Q: What does r2SCAN give for AgAu2 in I4/mmm, No. 139?
A: The atomic volume is 17.4 Å^3/atom.